First-principles data

We ran GGA-PBE on a (010)-oriented surface of Al2As3Ga (space group Imm2) (12.1 Å film) and found that its electron affinity is 4.17 eV.

We ran GGA-PBEsol on a (11-20)-oriented surface of PbSSeSn (space group R3m) (6.3 Å film) and found that its electron affinity is 3.99 eV.